Simulation summary

According to B3LYP-D4/C-PCM with no outer waters, aqueous [WO2F(OH)3]³⁻ (distorted octahedral, doublet) has a r(W–F) of 2.135 Å, a shortest W–oxo ligand bond of 1.794 Å, a longest W–oxo distance of 1.852 Å, a shortest W–OH bond length of 2.082 Å and a length of the longest tungsten–hydroxide bond of 2.172 Å.